Computed values

a free-standing (001) film of 6 cation layers cut from polar orthorhombic (Pca21) Hf0.5Zr0.5O2, polar axis c, Hf and Zr in alternate planes, with 1 × (O replaced by 2 Cl) on each face per 26 Å² cell, faces named by its polarization as cut by r²SCAN+rVV10 (remark: not checked against measurements; the film left that phase as it relaxed, and what it became depends on the search) -> area-normalized excess energy ΔE/2A (average of both faces, relative to the crystal and free HCl and H2O at 0 K) 1.229 J m⁻², ΔE vs. bulk m-phase (P21/c) and free HCl and H2O at 0 K 377.4 meV per cation, vacuum level step across the film (positive-polarization side minus negative-polarization side) -0.07 eV
freestanding (011)-oriented HfO2 thin film 8 cation layers thick, cut from the ferroelectric orthorhombic Pca2_1 phase, polar axis [001], NH3-covered surfaces (3 NH3/37 Å² each) by r²SCAN on r²SCAN+rVV10 geometries (remark: not checked against measurements; includes the effect of the field from its faces' net charge) -> slab energy in excess of the bulk crystal and free NH3 at 0 K, divided by the total area of both surfaces 0.556 J m⁻², energy with respect to the bulk monoclinic (P21/c) phase and isolated NH3 at 0 K 222.8 meV per cation
a free-standing (001) film of 2 cation layers cut from monoclinic (P21/c) ZrO2, in-plane lattice relaxed, with areas as cut, bare by r²SCAN on r²SCAN+rVV10 geometries (remark: not checked against measurements; the film left that phase as it relaxed, and what it became depends on the search) -> surface excess energy per unit area relative to the parent crystal, averaged over both sides 0.810 J m⁻², E − E(bulk monoclinic P21/c) 678.9 meV per cation, absolute vacuum-level difference between the two surfaces 0.00 eV